Computed values

When C2H2 adsorbed on Ru(10-11) is calculated with rev-vdW-DF2 (remark: this method missed its lab check), the E<sub>ad</sub> (negative = bound) is -3.41 eV and the ΔE<sub>form</sub> (ref. CH<sub>4</sub>(g) and H<sub>2</sub>(g)) is 1.10 eV.